Simulation summary

At the r²SCAN+rVV10 level, Co(acac)2 adsorbed on hydroxylated α-Al2O3(0001), with 15.3 bridging OH per nm² (adsorbed as the whole molecule, 0.73 per square nanometre) shows an adsorbate net charge from Bader analysis of -0.04 e, a VL shift upon adsorption of 0.03 eV and an absolute Hirshfeld spin moment of the adsorbate of 2.93 μ_B.

At the PBEsol ΔSCF on r²SCAN+rVV10 geometries level, a B atom (in B2H6; bonded to 3 H, and to N of the surface) of reacted B2H6 (rearranged) on amorphous Si3N4 with 4.3 NH2 and 4.3 NH per nm² (coverage 0.86 per nm²) (remark: its lab check passed, but had no case like this; one small patch, and a learned potential made the glass; the surface is metastable, as it has a lower form; other products may be lower) shows an E_B(B 1s) (adsorbate-free surface E_vac = 0, calibrated to one experimental line) of 193.50 eV.